{"compound": "(NO₂)MoOF₅", "space_group": "#8", "method": "the Bethe-Salpeter equation for an X-ray absorption spectrum (on r2SCAN's bands)", "cross-section at the first peak of the N K edge by the Bethe-Salpeter equation [Mb]": 15.37}
{"compound": "Be₂PH", "space_group": "#6", "system": "temperature: 300, grain: 20", "method": "Boltzmann equation in PET-MAD, on a structure that the potential relaxed and DFT didn't", "mean lattice thermal conductivity in grains of 20 nm at 300 K by the Boltzmann equation in a learned potential [W/(m K)]": 7.48}
{"compound": "RbBiF4", "space_group": "Ama2", "method": "HSE06", "computed band gap [eV]": 6.3}
{"compound": "KCdGaSb₂", "space_group": "#62", "method": "HSE06+D3", "computed band gap [eV]": 0.0}
{"compound": "Ba₂BiAlTe₃Se₂", "space_group": "#14", "method": "r2SCAN with the gap of HSE06, with independent particles", "film's extinction coefficient k at 248 nm": 1.74, "film's refractive index n at 248 nm": 2.80}
{"compound": "TeSe", "space_group": "P3221", "method": "r2SCAN+D4", "shear modulus [GPa]": 12, "Young's modulus [GPa]": 29}
{"compound": "CaLa(O2)2F", "space_group": "Cm", "method": "r2SCAN", "net magnetic moment [μB/atom]": 0.0}
{"compound": "Hg₂ZnS₃", "space_group": "#44", "method": "HSE06", "computed band gap [eV]": 1.1}
{"compound": "YTa₂O₆", "space_group": "#26", "system": "wavelength: 633, thickness: 10", "method": "r2SCAN, from the optical spectrum", "plasma energy of the free electrons [eV]": 1.78}
{"compound": "BaAg₆Al₂", "space_group": "#12", "method": "r2SCAN", "formation energy [eV/atom]": -0.1}
{"compound": "Fe3Rh2TeSe12", "space_group": "P2/m", "method": "r2SCAN", "net magnetic moment [μB/atom]": 0.0}
{"compound": "Cs₂Na₂Hf₄Ge₃O₁₆", "space_group": "#35", "method": "r2SCANh", "volume [Å³/atom]": 21}
{"compound": "MgAu₂O₃", "space_group": "#182", "method": "r2SCAN", "computed least direct gap [eV]": 0.60}
{"compound": "yttrium molybdate", "space_group": "#15", "system": "temperature: 300", "method": "Boltzmann equation in PET-MAD, on a structure that the potential relaxed and DFT didn't", "mean lattice thermal conductivity at 300 K by the Boltzmann equation in a learned potential [W/(m K)]": 1.31, "lattice thermal conductivity in its best direction at 300 K by the Boltzmann equation in a learned potential [W/(m K)]": 1.38, "lattice thermal conductivity in its worst direction at 300 K by the Boltzmann equation in a learned potential [W/(m K)]": 1.21, "ratio of the best direction's lattice thermal conductivity to the worst's at 300 K by the Boltzmann equation in a learned potential": 1.14, "mean lattice thermal conductivity with one isotope of each element at 300 K by the Boltzmann equation in a learned potential [W/(m K)]": 1.31, "mean width of the phonons, as a share of their frequency, at 300 K by the Boltzmann equation in a learned potential [%]": 4.00}
{"compound": "AgGaTeS", "space_group": "#9", "system": "temperature: 900, bands: hse06, carriers: electrons, doping: 19", "method": "AMSET without the carriers' screening of phonons (r2SCAN's bands fitted to HSE06's, with spin-orbit coupling)", "share of polar phonons in the pure crystal's scattering of electrons at 900 K [%]": 90, "rate at which polar phonons scatter electrons in the pure crystal at 900 K [per ps]": 76.5, "Seebeck coefficient with 10¹⁹ electrons per cm³ at 900 K by AMSET [μV/K]": -204}
{"compound": "LiCu", "space_group": "#191", "method": "r2SCAN", "net magnetic moment [μB/atom]": 0.0}
{"compound": "SrNi₁₂B₆", "space_group": "#166", "method": "r2SCAN", "redness a* less yellowness b*": -5.0}
{"compound": "CuZnGe3P5", "space_group": "P1", "method": "r2SCAN+rVV10", "computed band gap [eV]": 0.8}
{"compound": "orthorhombic chromium orthovanadate", "space_group": "#63", "experiment": "bulk modulus = 63 GPa (CrVO4-type)", "method": "r2SCAN", "bulk modulus [GPa]": 109}
{"compound": "Li₄Ag₂Te₃", "space_group": "#164", "method": "r2SCAN+D4 with the gap of HSE06, with independent particles", "film's extinction coefficient k at 248 nm": 1.51, "film's refractive index n at 248 nm": 3.25}
{"compound": "Tc3N", "space_group": "P-3m1", "method": "r2SCAN", "shear modulus [GPa]": 162, "Young's modulus [GPa]": 421}
{"compound": "delafossite CuCoO₂", "space_group": "#166", "method": "r2SCAN", "net magnetic moment [μB/atom]": 0.0}
{"compound": "TiNiGe half-Heusler", "experiment": "TiNiGe (NiTiSi type, Pnma): density = 7.11 g/cm³ (293 K, X-ray density, X-ray diffraction)", "method": "PBEsol", "density [g/cm³]": 6.81, "energy above competing phases [meV/atom]": -91}
{"compound": "YB₂C₂", "space_group": "#127", "method": "r2SCAN", "density [g/cm³]": 4.38, "energy above competing phases [meV/atom]": -43, "cohesive energy [eV/atom]": 6.87, "states at Fermi level [per eV per atom]": 0.18}